Simulation summary

1. glassy SiO2 of low density, reaction Si-O + HF → Si-F + H-O of one molecule with one Si-O bond, one typical bond, r = 1.61 Å, θ(Si–O–Si) = 146°, nearest neighbors of attacked Si: 4 O, of leaving O: 2 Si: r2SCAN+rVV10 (remark: barely checked against measurements; the glass is a bond-switching model; probably about 0.2 eV too low, to judge by coupled cluster on molecules; the attacked bond doesn't fully break) transition-state energy relative to the gas-phase molecule and pristine glass 0.88 eV, activation energy Ea from the lowest-energy pre-reaction state at the bond 1.24 eV
2. amorphous Al2O3 with 7.2 OH per nm², reaction O-[C2H5]* + MoO2Cl2 → O-MoOCl2(O[C2H5])* at a full inhibitor layer of iodoethane (bound by EtI + H* → C2H5* + HI; 4.5 per nm²), less one molecule per cell,, 1.11 nm² cell: ωB97M-V//r2SCAN+rVV10 (remark: not checked against measurements; one patch of a glass that a learned potential made; the slab has a lower form) apparent activation energy relative to the separated reactants 1.60 eV, activation barrier relative to the adsorbed state 2.83 eV, E(adsorbed products) − E(separated reactants) -0.71 eV
3. pristine Co(0001), reaction Ru(EtCp)2 → C14H17Ru* + H* (by C-H scission; Ru(EtCp)2 = bis(ethylcyclopentadienyl)ruthenium) at a full inhibitor layer of acetic acid (bound by AcOH → C2H3O2* + ½ H2; 6.8 per nm²), less one molecule per cell,, in-plane cell area 1.47 nm²: rev-vdW-DF2//r2SCAN+rVV10 (remark: not checked against measurements) apparent activation energy relative to the separated reactants 0.70 eV, activation barrier relative to the adsorbed state 1.55 eV, increase in TS energy caused by the inhibitor, relative to the uninhibited surface, each at its best site 1.08 eV, E(adsorbed products) − E(separated reactants) 0.50 eV
4. bare (100) face of TiN, reaction [C2H5O]* + MoOCl4 → Cl* + [C2H5O]MoOCl3 at a full inhibitor layer of ethanol (bound by EtOH → C2H5O* + ½ H2; 6.7 per nm²), in-plane cell area 1.78 nm²: r2SCAN+rVV10 (remark: not checked against measurements; from a constrained structure, not a true saddle) apparent activation energy relative to the separated reactants 0.11 eV